[r²SCAN] Mn3 Se4 (Fd3̄m): bulk modulus K = 60 GPa